DFT results

Calculations on MnTl2NaBr6 in P-1 with r²SCAN+U+rVV10 yield an electron effective mass of 3.00 m0.
Calculations on C3H5N13O2 in C2/c with r²SCAN+rVV10 yield an electron effective mass of 6.40 m0.
With r²SCAN+rVV10, we obtain for Cs2O2Br in C2/m an electron effective mass of 31.00 m0.
Calculations on SnCdRb2Se4 in I-42m with r²SCAN+rVV10 yield an electron effective mass of 0.33 m0.
With r²SCAN+rVV10, we obtain for Mg3MnSe4 in P-43m an electron effective mass of 0.45 m0.
With r²SCAN, we obtain for K3NaPu2O6 in C2/m an electron effective mass of 13.00 m0.
With r²SCAN, we obtain for RuCaO4 in Pbcn an electron effective mass of 7.90 m0.
With r²SCAN, we obtain for AlGaCoS4 in P4_122 an electron effective mass of 23.00 m0.